Task: estimate the DFT (r2SCAN) result for monoclinic ordered Ba0.75Sr0.25CoO3 [Pm] (alternating spin-up and spin-down (001) planes).
Answer: density of states N(E) averaged over approximately E_F ± 0.4 eV 0.379 states/eV per atom and maximum spin magnetic moment on a single atom 0.833 μB